Crystal & Symmetry & System & Method & Remark & Net spin moment of the cell [μB] & Largest spin moment on one atom [μB] \\
\hline
diamond cubic Si & Fd-3m & N substituting for Si, 1 in 32 & DFT-PBE & - & 0.926 & 0.054 \\
hexagonal Ga2AlN3 & P6_3mc, hexagonal & Pb dopant on a Ga site (site 1 of 2), site fraction 1/12 & PW91 & - & 0.933 & 0.124 \\
Ga3Al2As2Sb3 & Cm & neutral Sb-on-Al antisite (next to 4 Sb), 30-atom cell & DFT-PBE & doubtful & 0.229 & 0.072 \\
SrMn2O4 & C2/c & Fe substituting for Mn (site 1 of 2), 1 in 8 & DFT (r2SCAN) & - & 1 & 3.136 \\
In5Al3N8 & P3m1 & Hg substituting for In (site 1 of 5), 1 in 15 & DFT-PBE & doubtful & 0.122 & 0.026 \\
hexagonal ordered W0.5Mo0.5S2 & P-6m2, hexagonal & neutral W-on-S antisite defect (next to 3 Mo), 24-atom simulation cell & DFT (LDA) & - & 2 & 1.403 \\
cubic ordered Al0.25Ga0.75Sb & P-43m, cubic & Ge dopant on a Sb site, Ge doping level: 25% & PBE+D3(BJ) & doubtful & 0.000 & 0.000 \\
zinc-blende boron nitride & - & Zn dopant on a B site, Zn doping level: 12.5% & DFT-PBE & doubtful & 0.418 & 0.058 \\
MnHfO3 & R3c & Au substituting for Mn, 1 in 8 & DFT (LDA) & - & 4 & 3.751 \\
trigonal ordered ScIn0.5Ga0.5O3 & P-3m1, trigonal & neutral Cu in an interstitial position, 30-atom simulation cell & hybrid DFT (HSE06) & doubtful & 0.500 & 0.172 \\
rhombohedral GaAlO3 & R32, rhombohedral & neutral Ga vacancy, 40-atom simulation cell & DFT-PBEsol & - & 3 & 0.291 \\
monoclinic LaYTa2O8 & P2, monoclinic & neutral Y-on-Ta antisite defect (site 2 of 2), 24-atom simulation cell & DFT-PBEsol & doubtful & 1.946 & 0.348 \\